Simulation summary

Heusler AlIr2Mn / DFT-r2SCAN / interband ε2 (0.5 eV): 24 / interband ε2 (0.75 eV): 20 / interband ε2 (1 eV): 15 / interband ε2 (1.25 eV): 18 / interband ε2 (1.5 eV): 18 / interband ε2 (2 eV): 21
Nb2Ta2Ti in C2/m / DFT-r2SCAN / interband ε2 (3 eV): 17 / interband ε2 (5 eV): 17
FeSn2 in I4/mcm / DFT-r2SCAN / interband ε2 (0.5 eV): 42 / interband ε2 (0.75 eV): 54 / interband ε2 (1 eV): 43 / interband ε2 (1.25 eV): 42 / interband ε2 (1.5 eV): 39 / interband ε2 (2 eV): 45
Ge4In4Sr3 in Immm / DFT-r2SCAN / interband ε2 (3 eV): 17 / interband ε2 (5 eV): 4.2
InMg5 in Cm / DFT-r2SCAN / interband ε2 (0.5 eV): 148 / interband ε2 (0.75 eV): 150 / interband ε2 (1 eV): 73 / interband ε2 (1.25 eV): 43 / interband ε2 (1.5 eV): 27 / interband ε2 (2 eV): 11
θ-TaN in P-6m2 / DFT-r2SCAN / interband ε2 (0.5 eV): 8.4 / interband ε2 (0.75 eV): 6.8 / interband ε2 (1 eV): 5.9 / interband ε2 (1.25 eV): 5.5 / interband ε2 (1.5 eV): 5.7 / interband ε2 (2 eV): 9.3
CIn2Ni6 in Fm-3m / DFT-r2SCAN / interband ε2 (3 eV): 8.9 / interband ε2 (5 eV): 8.0
NbGa2Al in I-4m2 / DFT-r2SCAN / interband ε2 (3 eV): 31 / interband ε2 (5 eV): 19
Nb2NiSe5 in Cmcm / r2SCAN+rVV10 / interband ε2 (3 eV): 5.8 / interband ε2 (5 eV): 9.1
Cu5GaLa6 in Cmmm / DFT-r2SCAN / interband ε2 (0.5 eV): 75 / interband ε2 (0.75 eV): 40 / interband ε2 (1 eV): 27 / interband ε2 (1.25 eV): 22 / interband ε2 (1.5 eV): 21 / interband ε2 (2 eV): 17
RhZnZr in Cmcm / DFT-r2SCAN / interband ε2 (0.5 eV): 40 / interband ε2 (0.75 eV): 32 / interband ε2 (1 eV): 28 / interband ε2 (1.25 eV): 23 / interband ε2 (1.5 eV): 19 / interband ε2 (2 eV): 14
CuFe3Sc2 in P6_3/mmc / DFT-r2SCAN / interband ε2 (0.5 eV): 81 / interband ε2 (0.75 eV): 65 / interband ε2 (1 eV): 42 / interband ε2 (1.25 eV): 30 / interband ε2 (1.5 eV): 25 / interband ε2 (2 eV): 18
CuIn3Mg2 in Cmcm / DFT-r2SCAN / interband ε2 (3 eV): 7.6 / interband ε2 (5 eV): 2.2
Ta4VSi3 in I4/mcm / DFT-r2SCAN / interband ε2 (0.5 eV): 75 / interband ε2 (0.75 eV): 47 / interband ε2 (1 eV): 37 / interband ε2 (1.25 eV): 28 / interband ε2 (1.5 eV): 26 / interband ε2 (2 eV): 26
AgCa4PdPt2 in R-3m / DFT-r2SCAN / interband ε2 (3 eV): 5.1 / interband ε2 (5 eV): 3.5
AlNbPt5 in P4/mmm / DFT-r2SCAN / interband ε2 (0.5 eV): 8.2 / interband ε2 (0.75 eV): 11 / interband ε2 (1 eV): 25 / interband ε2 (1.25 eV): 31 / interband ε2 (1.5 eV): 35 / interband ε2 (2 eV): 33
ZrPt2Al4 in Pnma / DFT-r2SCAN / interband ε2 (0.5 eV): 66 / interband ε2 (0.75 eV): 38 / interband ε2 (1 eV): 22 / interband ε2 (1.25 eV): 18 / interband ε2 (1.5 eV): 19 / interband ε2 (2 eV): 19
Li3Cu4F12 in Im-3 / DFT-r2SCAN / interband ε2 (0.5 eV): 7.5 / interband ε2 (0.75 eV): 7.0 / interband ε2 (1 eV): 1.2 / interband ε2 (1.25 eV): 0.07 / interband ε2 (1.5 eV): 0.01 / interband ε2 (2 eV): 0.21
AlAu2Mg in P4/mmm / DFT-r2SCAN / interband ε2 (3 eV): 5.0 / interband ε2 (5 eV): 2.4
NbZn6Zr2 in P6/mmm / DFT-r2SCAN / interband ε2 (0.5 eV): 34 / interband ε2 (0.75 eV): 28 / interband ε2 (1 eV): 24 / interband ε2 (1.25 eV): 21 / interband ε2 (1.5 eV): 26 / interband ε2 (2 eV): 19
Al5Au5Ba2 in Amm2 / DFT-r2SCAN / interband ε2 (0.5 eV): 49 / interband ε2 (0.75 eV): 45 / interband ε2 (1 eV): 33 / interband ε2 (1.25 eV): 29 / interband ε2 (1.5 eV): 28 / interband ε2 (2 eV): 21
AlFeLiMo in F-43m / DFT-r2SCAN / interband ε2 (3 eV): 18 / interband ε2 (5 eV): 6.6
La5Sb4Te in Immm / r2SCAN+rVV10 / interband ε2 (0.5 eV): 0.89 / interband ε2 (0.75 eV): 0.30 / interband ε2 (1 eV): 0.34 / interband ε2 (1.25 eV): 2.1 / interband ε2 (1.5 eV): 6.6 / interband ε2 (2 eV): 8.9
AgBa2Ga4Ge3 in P-4m2 / DFT-r2SCAN / interband ε2 (3 eV): 17 / interband ε2 (5 eV): 6.0
AgGa2Ni2 in P4/mbm / DFT-r2SCAN / interband ε2 (3 eV): 11 / interband ε2 (5 eV): 11
Sc2Au2Zn15 in R-3m / DFT-r2SCAN / interband ε2 (3 eV): 22 / interband ε2 (5 eV): 5.3
HfNPdTi2 in P4/mmm / DFT-r2SCAN / interband ε2 (0.5 eV): 35 / interband ε2 (0.75 eV): 29 / interband ε2 (1 eV): 26 / interband ε2 (1.25 eV): 26 / interband ε2 (1.5 eV): 26 / interband ε2 (2 eV): 17
PtSbSe in P213 / DFT-r2SCAN / interband ε2 (3 eV): 15 / interband ε2 (5 eV): 9.3
CuPTa4 in P4/mcc / DFT-r2SCAN / interband ε2 (0.5 eV): 65 / interband ε2 (0.75 eV): 36 / interband ε2 (1 eV): 32 / interband ε2 (1.25 eV): 28 / interband ε2 (1.5 eV): 29 / interband ε2 (2 eV): 27
In3Mg3Rh in C2/m / DFT-r2SCAN / interband ε2 (3 eV): 13 / interband ε2 (5 eV): 3.7
La2PdPt2Sn3Y in Amm2 / DFT-r2SCAN / interband ε2 (3 eV): 13 / interband ε2 (5 eV): 8.7
Ni4Sn6Y in I-42m / DFT-r2SCAN / interband ε2 (3 eV): 16 / interband ε2 (5 eV): 9.5